DFT results

LiZr₂S₄ (C2/m), -1.2% biaxial strain in the (100) plane / r2SCAN / longest distance from S to its first shell of neighbours 2.626 Å / strain normal to the (100) plane 0.571 %
Sn₂SSe₃ (Pm), +1.6% uniaxial strain along [001] / PBE+D3(BJ) / longest distance from S to its first shell of neighbours 2.633 Å / mean transverse strain -0.517 %
CuTaS₃ (Pnma), +1.2% biaxial strain in the (001) plane / PBEsol / longest distance from S to its first shell of neighbours 2.675 Å / strain normal to the (001) plane -0.885 %
Ge₈SSe₇ (Pm), -2.4% biaxial strain in the (001) plane / rev-vdW-DF2 / longest distance from S to its first shell of neighbours 2.466 Å / strain normal to the (001) plane 0.731 %
berthierite (FeSb₂S₄), -2.4% uniaxial strain along [100] / r2SCAN (remark: doubtful) / longest distance from S to its first shell of neighbours 2.445 Å / mean transverse strain 0.573 %
Rb₂PtS₂ (Immm) / PBE / longest distance from S to its first shell of neighbours 2.394 Å
GeBi2S2Te2 (Imm2), at 3 GPa / PBE / longest distance from S to its first shell of neighbours 3.059 Å / change in volume -8.097 %
LiFeS2O8 (C2/m), +1.5% biaxial strain in the (100) plane / PBEsol / longest distance from S to its first shell of neighbours 1.506 Å / strain normal to the (100) plane -0.425 %
MgSn₂Cd₂S₅ (Imm2), +1.6% biaxial strain in the (010) plane / PBEsol / longest distance from S to its first shell of neighbours 2.937 Å / strain normal to the (010) plane -0.888 %
Ge₄SSe₂Te (Pm), -1.5% uniaxial strain along [010] / rev-vdW-DF2 / longest distance from S to its first shell of neighbours 2.509 Å / mean transverse strain 0.666 %
monoclinic Cu₂GeS₃, -1% biaxial strain in the (001) plane / PBEsol / longest distance from S to its first shell of neighbours 2.357 Å / strain normal to the (001) plane 0.750 %
HfZrSn₂S₈ (Pm), -2% biaxial strain in the (001) plane / PBE+D3(BJ) / longest distance from S to its first shell of neighbours 2.654 Å / strain normal to the (001) plane 1.973 %
CsFeS2 (Immm), +1.5% uniaxial strain along [010] / r2SCAN / longest distance from S to its first shell of neighbours 2.239 Å / mean transverse strain -0.207 %
demicheleite-(Cl) (BiSCl), at 3 GPa / r²SCAN+D3(BJ) / longest distance from S to its first shell of neighbours 2.678 Å / change in volume -8.196 %
Hf₂ZrS₆ (C2/m), -4.5% biaxial strain in the (001) plane / PBE+D3(BJ) / longest distance from S to its first shell of neighbours 2.564 Å / strain normal to the (001) plane 3.210 %
orthorhombic GeS, +2% biaxial strain in the (100) plane / rev-vdW-DF2 / longest distance from S to its first shell of neighbours 2.473 Å / strain normal to the (100) plane -0.950 %
NbWMo₂S₈ (Imm2), +1% biaxial strain in the (010) plane / r²SCAN+D3(BJ) / longest distance from S to its first shell of neighbours 2.466 Å / strain normal to the (010) plane -0.297 %
Pb₂STe (Pmm2), -3% biaxial strain in the (100) plane / r2SCAN / longest distance from S to its first shell of neighbours 3.541 Å / strain normal to the (100) plane 2.558 %
HfSn₃S₇Se (Pm), +1% uniaxial strain along [100] / PBE+D3(BJ) / longest distance from S to its first shell of neighbours 2.712 Å / mean transverse strain -0.249 %
TlTaS₃ (Pnma) / r2SCAN / longest distance from S to its first shell of neighbours 2.762 Å
TaVS₅ (Pm), at 5 GPa / PBEsol / longest distance from S to its first shell of neighbours 2.370 Å / change in volume -10.12 %
In₂GaS₃ (Immm), +1.5% biaxial strain in the (001) plane / PBE / longest distance from S to its first shell of neighbours 2.904 Å / strain normal to the (001) plane -1.218 %
MoReS₄ (Cm), +1.2% uniaxial strain along [010] / PBE+D3(BJ) / longest distance from S to its first shell of neighbours 2.438 Å / mean transverse strain -0.356 %
CuGaSSe (Cc), at 8 GPa / PBEsol / longest distance from S to its first shell of neighbours 2.251 Å / change in volume -8.013 %
SnPtS₄ (C2/m), -1.5% biaxial strain in the (001) plane / PBE+D3(BJ) / longest distance from S to its first shell of neighbours 2.578 Å / strain normal to the (001) plane 0.880 %
Ag₂S (Cmcm), -2.4% biaxial strain in the (001) plane / PBEsol / longest distance from S to its first shell of neighbours 2.567 Å
Ge₄SSe₃ (Pm), +2% biaxial strain in the (001) plane / rev-vdW-DF2 / longest distance from S to its first shell of neighbours 2.525 Å / strain normal to the (001) plane -0.841 %
SnMoS₄ (Cm), -3% biaxial strain in the (100) plane / PBE+D3(BJ) / longest distance from S to its first shell of neighbours 2.613 Å / strain normal to the (100) plane 3.108 %
InS (Pnnm), +1.2% biaxial strain in the (100) plane / PBE / longest distance from S to its first shell of neighbours 2.587 Å / strain normal to the (100) plane -2.559 %
HfSnS₂Se₂ (Cm), +0.8% biaxial strain in the (001) plane / PBEsol / longest distance from S to its first shell of neighbours 2.709 Å / strain normal to the (001) plane -0.485 %
HfPtS₄ (P2/m), -0.8% biaxial strain in the (001) plane / PBE+D3(BJ) / longest distance from S to its first shell of neighbours 2.536 Å / strain normal to the (001) plane 0.403 %
MoCrO₃S₃ (Pm), at 4.5 GPa / PBE+D3(BJ) / longest distance from S to its first shell of neighbours 2.141 Å / change in volume -19.65 %